Relaxed structures from a DFT study of Zr(NMe2)4 adsorbed on bare hexagonal La2O3(0001)

They can include metastable forms and reference structures, such as a clean host or a free molecule. Learned potentials proposed many of the starting structures, and made any amorphous part.

A slab (C8H24La36N4O54Zr), relaxed in r2SCAN+rVV10 with the first 45 atoms held:
127
Lattice="11.7859 0 0 -5.893 10.2069 0 0 0 34" pbc="T T F"
O 1.963 1.134 5
O 5.891 1.134 5
O 9.82 1.134 5
O -0.001 4.536 5
O 3.927 4.536 5
O 7.856 4.536 5
O -1.966 7.938 5
O 1.963 7.938 5
O 5.891 7.938 5
La -0.001 2.267 5.603
La 3.928 2.267 5.603
La 7.856 2.267 5.603
La -1.965 5.67 5.603
La 1.963 5.67 5.603
La 5.892 5.67 5.603
La -3.93 9.072 5.603
La -0.001 9.072 5.603
La 3.928 9.072 5.603
O 3.926 0 7.106
O 7.855 0 7.106
O 11.784 0 7.106
O 1.962 3.402 7.106
O 5.891 3.402 7.106
O 9.819 3.402 7.106
O -0.002 6.805 7.106
O 3.926 6.805 7.106
O 7.855 6.805 7.106
La 1.96 1.131 8.585
La 5.888 1.131 8.585
La 9.817 1.131 8.585
La -0.005 4.533 8.585
La 3.924 4.533 8.585
La 7.853 4.533 8.585
La -1.969 7.936 8.585
La 1.96 7.936 8.585
La 5.888 7.936 8.585
O -0.004 2.265 9.241
O 3.924 2.265 9.241
O 7.853 2.265 9.241
O -1.968 5.668 9.241
O 1.96 5.668 9.241
O 5.889 5.668 9.241
O -3.933 9.07 9.241
O -0.004 9.07 9.241
O 3.924 9.07 9.241
O 1.938 1.14 11.027
O 5.89 1.109 11.021
O 9.831 1.143 11.04
O 0.004 4.497 11.031
O 3.944 4.548 11.024
O 7.815 4.546 11.023
O 1.944 7.942 11.037
O 5.891 7.918 11.032
O -1.943 7.963 11.023
La 0 2.258 11.7
La 3.924 2.266 11.706
La 7.838 2.272 11.676
La -1.972 5.67 11.667
La 1.964 5.655 11.677
La 5.882 5.67 11.696
La -3.925 9.077 11.678
La -0.002 9.078 11.694
La 3.926 9.069 11.665
O 9.686 3.482 13.133
O -0.017 6.674 13.136
O -3.807 6.869 13.131
O 7.916 0.046 13.168
O 3.889 0.078 13.202
O 5.842 3.309 13.198
O 2.059 3.401 13.191
O 3.852 6.846 13.163
O 5.888 10.106 13.161
La 9.741 1.101 14.628
La 7.901 4.512 14.637
La -0.013 4.588 14.625
La -2.009 7.909 14.635
La 2.014 7.894 14.627
La 5.896 8.01 14.634
La 1.905 1.136 14.722
La 5.907 1.087 14.72
La 3.957 4.581 14.713
O -0.096 2.277 15.012
O 5.945 5.734 15.038
O 0.029 9 15.061
O 7.845 2.271 15.325
O -1.967 5.67 15.328
O 1.95 5.663 15.304
O -3.927 9.069 15.319
O 3.919 9.071 15.328
O 3.929 2.273 15.502
H 1.724 3.792 17.244
H -0.725 8.894 17.247
H 0.177 2.947 17.254
H 6.313 3.369 17.334
H 6.409 5.125 17.309
H -2.236 9.8 17.311
N 1.862 1.675 17.41
N 4.438 4.364 17.431
H 4.322 6.474 17.427
N 5.412 0.765 17.539
H 1.425 10.06 17.464
Zr 3.927 2.282 17.637
C 1.186 2.939 17.692
C -1.228 9.733 17.748
H 0.132 0.542 17.849
C 5.859 4.283 17.754
H 2.814 5.646 17.824
H 7.323 1.561 17.916
H -4.246 9.85 17.917
C 6.771 0.628 18.029
C 3.896 5.604 17.958
C 1.193 0.609 18.14
H 1.088 3.13 18.77
H 6.04 4.279 18.84
H -1.343 9.475 18.811
H 4.13 5.74 19.023
H 6.805 0.328 19.086
H 1.227 0.774 19.228
N 3.91 2.354 19.759
H 2.747 4.117 19.817
H 5.072 0.661 20.217
C 3.218 3.398 20.489
C 4.524 1.459 20.713
H 2.428 2.989 21.141
H 3.905 3.961 21.143
H 3.779 0.991 21.377
H 5.235 1.99 21.369

A slab (C8H24La36N4O54Zr), relaxed in r2SCAN+rVV10 with the first 45 atoms held:
127
Lattice="11.7859 0 0 -5.893 10.2069 0 0 0 34" pbc="T T F"
O 1.963 1.134 5
O 5.891 1.134 5
O 9.82 1.134 5
O -0.001 4.536 5
O 3.927 4.536 5
O 7.856 4.536 5
O -1.966 7.938 5
O 1.963 7.938 5
O 5.891 7.938 5
La -0.001 2.267 5.603
La 3.928 2.267 5.603
La 7.856 2.267 5.603
La -1.965 5.67 5.603
La 1.963 5.67 5.603
La 5.892 5.67 5.603
La -3.93 9.072 5.603
La -0.001 9.072 5.603
La 3.928 9.072 5.603
O 3.926 0 7.106
O 7.855 0 7.106
O 11.784 0 7.106
O 1.962 3.402 7.106
O 5.891 3.402 7.106
O 9.819 3.402 7.106
O -0.002 6.805 7.106
O 3.926 6.805 7.106
O 7.855 6.805 7.106
La 1.96 1.131 8.585
La 5.888 1.131 8.585
La 9.817 1.131 8.585
La -0.005 4.533 8.585
La 3.924 4.533 8.585
La 7.853 4.533 8.585
La -1.969 7.936 8.585
La 1.96 7.936 8.585
La 5.888 7.936 8.585
O -0.004 2.265 9.241
O 3.924 2.265 9.241
O 7.853 2.265 9.241
O -1.968 5.668 9.241
O 1.96 5.668 9.241
O 5.889 5.668 9.241
O -3.933 9.07 9.241
O -0.004 9.07 9.241
O 3.924 9.07 9.241
O 1.982 1.141 11.024
O 5.875 1.143 11.033
O 9.814 1.108 11.025
O -0.023 4.546 11.022
O 3.916 4.495 11.024
O 7.89 4.543 11.024
O -1.972 7.92 11.037
O 1.977 7.942 11.039
O 5.861 7.962 11.029
La -0.005 2.264 11.706
La 3.922 2.258 11.696
La 7.864 2.269 11.678
La -1.961 5.667 11.695
La 1.958 5.653 11.675
La 5.888 5.665 11.666
La -3.943 9.08 11.677
La -0.004 9.072 11.665
La 3.92 9.078 11.7
O 6.008 3.475 13.133
O 3.931 6.651 13.133
O 7.732 6.86 13.135
O 7.77 0.045 13.162
O 0.046 0.081 13.193
O -1.917 3.325 13.2
O 1.86 3.402 13.198
O 0.072 6.835 13.166
O -1.968 10.121 13.164
La 5.956 1.101 14.634
La 7.808 4.512 14.633
La 3.93 4.586 14.637
La 1.896 7.887 14.629
La 5.931 7.904 14.628
La -1.979 8.007 14.626
La 2.016 1.138 14.717
La 9.793 1.083 14.724
La -0.034 4.574 14.715
O 4.009 2.281 15.042
O -2.014 5.733 15.048
O 3.888 8.987 15.02
O 7.854 2.272 15.319
O 1.961 5.658 15.321
O 5.891 5.668 15.328
O -3.942 9.066 15.309
O -0.007 9.066 15.328
O 0.004 2.27 15.502
H -2.49 5.14 17.234
H 6.109 9.815 17.248
H 3.711 2.998 17.309
H 9.329 3.379 17.301
H 2.143 3.794 17.335
H 4.604 8.897 17.263
H 3.833 0.515 17.444
N 10.238 0.786 17.416
N 2.065 1.673 17.438
H -0.406 6.424 17.434
N -0.566 4.318 17.525
Zr 0.007 2.274 17.637
C -2.013 4.288 17.736
C 5.102 9.775 17.698
C 2.708 2.945 17.756
H -3.534 9.833 17.838
H 8.37 1.616 17.921
H 1.076 5.581 17.895
H 2.499 10.061 17.853
C 2.865 0.584 17.971
C -0.009 5.569 18.007
C 8.98 0.74 18.145
H 2.796 3.107 18.841
H -2.292 4.319 18.799
H 5.22 9.596 18.776
H 3.095 0.722 19.037
H -0.254 5.756 19.061
H 9.138 0.687 19.233
H 0.991 0.355 19.83
N 0.054 2.247 19.76
H -0.819 4.109 20.205
C 0.605 1.127 20.497
C -0.407 3.235 20.707
H -0.147 0.654 21.149
H 1.435 1.44 21.151
H -1.189 2.833 21.374
H 0.41 3.585 21.36

A slab (C8H24La36N4O54Zr), relaxed in r2SCAN+rVV10 with the first 45 atoms held:
127
Lattice="11.7859 0 0 -5.893 10.2069 0 0 0 34" pbc="T T F"
O 1.963 1.134 5
O 5.891 1.134 5
O 9.82 1.134 5
O -0.001 4.536 5
O 3.927 4.536 5
O 7.856 4.536 5
O -1.966 7.938 5
O 1.963 7.938 5
O 5.891 7.938 5
La -0.001 2.267 5.603
La 3.928 2.267 5.603
La 7.856 2.267 5.603
La -1.965 5.67 5.603
La 1.963 5.67 5.603
La 5.892 5.67 5.603
La -3.93 9.072 5.603
La -0.001 9.072 5.603
La 3.928 9.072 5.603
O 3.926 0 7.106
O 7.855 0 7.106
O 11.784 0 7.106
O 1.962 3.402 7.106
O 5.891 3.402 7.106
O 9.819 3.402 7.106
O -0.002 6.805 7.106
O 3.926 6.805 7.106
O 7.855 6.805 7.106
La 1.96 1.131 8.585
La 5.888 1.131 8.585
La 9.817 1.131 8.585
La -0.005 4.533 8.585
La 3.924 4.533 8.585
La 7.853 4.533 8.585
La -1.969 7.936 8.585
La 1.96 7.936 8.585
La 5.888 7.936 8.585
O -0.004 2.265 9.241
O 3.924 2.265 9.241
O 7.853 2.265 9.241
O -1.968 5.668 9.241
O 1.96 5.668 9.241
O 5.889 5.668 9.241
O -3.933 9.07 9.241
O -0.004 9.07 9.241
O 3.924 9.07 9.241
O 1.97 1.135 11.038
O 5.891 1.126 11.024
O 9.803 1.138 11.034
O -0.004 4.534 11.016
O 3.916 4.538 11.028
O 7.859 4.532 11.023
O -1.972 7.938 11.023
O 1.961 7.935 11.016
O 5.892 7.926 11.042
La -0.006 2.258 11.691
La 3.938 2.272 11.681
La 7.839 2.272 11.68
La 5.891 5.65 11.681
La -1.961 5.67 11.674
La 1.95 5.673 11.676
La -3.939 9.076 11.696
La -0.003 9.062 11.674
La 3.93 9.075 11.691
O 11.764 0.017 13.127
O 5.883 3.399 13.064
O -1.934 3.439 13.182
O 1.919 3.445 13.191
O -3.878 6.777 13.174
O -0.005 6.802 13.189
O 3.871 6.808 13.19
O 1.941 10.147 13.18
O -1.927 10.175 13.173
La 5.875 1.104 14.621
La 7.879 4.546 14.623
La 3.899 4.553 14.632
La 9.791 1.144 14.672
La 1.981 1.152 14.693
La 0.001 4.53 14.681
La -1.96 7.925 14.663
La 1.963 7.943 14.681
La 5.888 7.896 14.683
O 3.962 2.303 15.208
O 7.803 2.283 15.183
O 5.891 5.609 15.207
O -0.011 2.214 15.334
O -1.953 5.669 15.317
O 1.946 5.681 15.321
O -3.96 9.082 15.261
O -0.006 9.057 15.314
O 3.971 9.102 15.322
H 7.898 0.546 17.165
H 7.219 6.434 17.311
H 3.932 1.087 17.365
H 8.796 2.832 17.398
H -1.238 3.061 17.379
H 3.822 7.648 17.41
N 5.885 8.067 17.425
H -2.639 9.66 17.392
N 1.83 1.003 17.46
N 9.926 1.058 17.52
H 2.45 3.03 17.51
H 4.859 6.232 17.597
H -3.8 7.995 17.62
Zr 5.849 10.202 17.615
C 3.14 0.459 17.798
C 9.743 2.473 17.821
H 0.732 2.769 17.806
C 7.107 7.39 17.846
H 3.007 9.443 17.803
C 8.721 0.311 17.857
C 4.739 7.288 17.88
C 1.725 2.356 17.993
H 3.31 0.422 18.883
H 8.362 0.543 18.869
H 9.723 2.671 18.902
H 7.105 7.161 18.921
H 4.615 7.333 18.973
H 1.911 2.383 19.077
N 11.717 0.014 19.671
H -4.088 9.244 19.682
H 9.911 0.983 20.129
C -4.83 9.648 20.372
C 10.765 0.534 20.625
H 1.57 0.191 20.998
H 6.645 8.827 21.037
H -0.562 1.3 21.27
H 4.498 9.948 21.291

The free adsorbate (C8H24N4Zr), relaxed in r2SCAN+rVV10:
37
C8H24N4Zr
Zr 0.032 0.01 -0.054
C -0.984 -2.268 -1.899
N -1.236 -1.473 -0.717
C -2.407 -1.928 -0.001
H -0.841 -3.332 -1.656
H -1.818 -2.209 -2.614
H -0.083 -1.92 -2.413
H -3.313 -1.862 -0.622
H -2.572 -1.325 0.895
H -2.31 -2.977 0.32
C 2.869 0.469 -1.525
N 1.933 -0.317 -0.759
C 2.437 -1.637 -0.445
H 2.449 1.452 -1.744
H 3.816 0.618 -0.984
H 3.117 -0.012 -2.483
H 1.687 -2.218 0.112
H 3.345 -1.601 0.176
H 2.677 -2.215 -1.351
C -1.842 2.171 -1.551
N -0.703 1.794 -0.75
C 0.024 2.94 -0.243
H -2.557 2.786 -0.981
H -2.366 1.281 -1.903
H -1.543 2.76 -2.431
H 0.867 2.619 0.385
H 0.441 3.556 -1.054
H -0.609 3.592 0.377
C -1.104 0.694 2.707
N -0.001 0.063 2.014
C 0.998 -0.429 2.933
H -1.833 1.094 1.994
H -1.635 -0.012 3.364
H -0.767 1.532 3.337
H 1.829 -0.89 2.392
H 1.416 0.378 3.555
H 0.586 -1.184 3.62
